## 2H-AlN, C dopant on a N site complexed with a Zn dopant on an Al site (C_N–Zn_Al), charge -1, spin 1/2, about C3v symmetry, nucleus: Al with 3 N at 1.89 to 1.92 Å and 1 C at 1.91 Å, 1.91 Å from the atom with the most spin, mean of 3 alike
r²SCAN on HSE06 geometries results
remark: the isotropic part lacks core polarization
²⁷Al isotropic hyperfine coupling constant: -27.1 MHz
²⁷Al dipolar hyperfine coupling b (A∥ = a_iso + 2b): 1.59 MHz

## alpha-Al2O3 in R-3c, Ga dopant on an Al site complexed with an Y dopant on an Al site (Ga_Al–Y_Al), charge -1, spin 1/2, about C1 symmetry, nucleus: Al with 6 O at 1.70 to 2.05 Å, 3.82 Å from the atom with the most spin
DD-PBE0 on HSE06 geometries results
remark: this charge is never the stable one; the isotropic part lacks core polarization
²⁷Al isotropic hyperfine coupling constant: 24.0 MHz
²⁷Al dipolar hyperfine coupling b (A∥ = a_iso + 2b): 1.43 MHz